Computed values

When the Be–vacancy complex (Be_B–V_B) in h-BN (at the measured lattice, charge -1, spin 1/2, about C1 symmetry, nucleus: Be with 3 N at 1.58 to 1.75 Å, part of the defect, 2.77 Å from the atom with the most spin) is calculated with r²SCAN on HSE06 geometries, the isotropic hyperfine coupling constant for ⁹Be is 0.00 MHz, the axial component b of the beryllium-9 hyperfine tensor (A∥ = A_iso + 2b) is -0.44 MHz, the quadrupole interaction constant eQV_zz/h for ⁹Be is 1.89 MHz and the N↑ − N↓ in the atom's Voronoi cell is 0.000 electrons.
When the Be–vacancy complex (Be_Ga–V_Ga) in β-Ga2O3 [C2/m] (charge -1, spin 1/2, on the Ga site with 4 O at a mean 1.84 Å and the Ga site with 6 O at a mean 2.00 Å, about C1 symmetry, nucleus: Be with 3 O at 1.54 to 1.61 Å, part of the defect, 4.51 Å from the atom with the most spin) is calculated with DD-PBE0 on HSE06 geometries (remark: this charge is never the stable one; the ground state is unsure), the isotropic hyperfine coupling constant for ⁹Be is 0.02 MHz, the axial component b of the beryllium-9 hyperfine tensor (A∥ = A_iso + 2b) is -0.19 MHz, the quadrupole interaction constant eQV_zz/h for ⁹Be is 2.04 MHz and the N↑ − N↓ in the atom's Voronoi cell is 0.000 electrons.
When the Fe–Be complex (Fe_Ga–Be_i) in wurtzite GaN [P6_3mc] (charge +2, spin 5/2, about Cs symmetry, nucleus: Be with 3 N at 1.66 to 1.67 Å and 6 Ga at 2.26 to 2.61 Å, part of the defect, 3.75 Å from the atom with the most spin) is calculated with PBEsol on HSE06 geometries, the isotropic hyperfine coupling constant for ⁹Be is -1.30 MHz, the axial component b of the beryllium-9 hyperfine tensor (A∥ = A_iso + 2b) is -0.27 MHz, the quadrupole interaction constant eQV_zz/h for ⁹Be is 1.68 MHz and the N↑ − N↓ in the atom's Voronoi cell is 0.021 electrons.
When the Be–Ge complex (Be_Al–Ge_Al) in 2H-AlN (charge -1, spin 1/2, about Cs symmetry, nucleus: Be with 4 N at 1.79 to 1.84 Å, part of the defect, 3.15 Å from the atom with the most spin) is calculated with r²SCAN on HSE06 geometries (remark: this charge is never the stable one), the isotropic hyperfine coupling constant for ⁹Be is -2.74 MHz, the axial component b of the beryllium-9 hyperfine tensor (A∥ = A_iso + 2b) is -0.47 MHz, the quadrupole interaction constant eQV_zz/h for ⁹Be is 0.05 MHz and the N↑ − N↓ in the atom's Voronoi cell is 0.013 electrons.
We ran PBEsol on HSE06 geometries on the Be–Mg complex (Be_C–Mg_C) in cubic diamond (C) (charge -1, spin 1/2, about Cs symmetry, nucleus: Be with 6 C at 1.62 to 1.92 Å and 1 Mg at 1.91 Å, part of the defect, 3.43 Å from the atom with the most spin) and found that its isotropic hyperfine coupling constant for ⁹Be is 0.50 MHz, its axial component b of the beryllium-9 hyperfine tensor (A∥ = A_iso + 2b) is -0.12 MHz, its quadrupole interaction constant eQV_zz/h for ⁹Be is 2.10 MHz and its N↑ − N↓ in the atom's Voronoi cell is 0.004 electrons.
We ran DD-PBE0 on HSE06 geometries on Be on C's site in 4H-SiC [P63mc] (4H polytype, charge -1, spin 1/2, on the quasi-cubic site of C, about Cs symmetry, nucleus: Be with 4 Si at 1.97 to 2.02 Å, part of the defect and with the most spin) and found that its isotropic hyperfine coupling constant for ⁹Be is -5.93 MHz, its axial component b of the beryllium-9 hyperfine tensor (A∥ = A_iso + 2b) is -5.41 MHz, its quadrupole interaction constant eQV_zz/h for ⁹Be is 1.30 MHz and its N↑ − N↓ in the atom's Voronoi cell is 0.307 electrons.